{"compound": "Sr4Pd3PtAs4", "space_group": "C2", "method": "rSCAN", "remark": "doubtful: it includes the strain energy of another functional's geometry", "energy of formation [eV per atom]": -1.09}
{"compound": "InAl3AsSb3", "space_group": "Cm", "system": "at 1 GPa", "method": "r2SCAN+D3(BJ)", "volume [Å³ per atom]": 28.1}
{"compound": "CaAsH", "space_group": "P2_1/m", "method": "PBEsol+SOC", "bulk modulus [GPa]": 42}
{"compound": "In3ZnSc3Si2", "space_group": "P-62m", "method": "r2SCAN", "resistivity at 300 K [μΩ cm]": 59.4}